{"compound": "reaction Ru(tmm)(CO)3* → Ru(tmm)(CO)2* + CO* on Ru(0001) precovered with 7.5 NH per nm²", "system": "1.59 nm² cell, tmm: trimethylenemethane", "method": "optB88-vdW//rev-vdW-DF2", "remark": "the same calculation in rev-vdW-DF2 missed its lab check on clean surfaces' barriers; the barrier may be too high, as the path starts above the reactants' lowest state; an earlier saddle may be higher", "energy barrier for the surface reaction from the adsorbed initial state [eV]": 0.49, "transition-state energy relative to the gas-phase reactant [eV]": -1.90}
{"compound": "dissociation of adsorbed CHNH2 to adsorbed NH2 and CH on Al3Ta(110)", "method": "non-spin-polarized r2SCAN+rVV10//rev-vdW-DF2 in VASP", "remark": "the same calculation in rev-vdW-DF2 missed its lab check; these minima needn't be the lowest", "E_a,fwd (from the adjacent pre-TS minimum) [eV]": 0.730, "intrinsic reverse barrier from the local minimum adjoining the transition state on the product side [eV]": 1.789}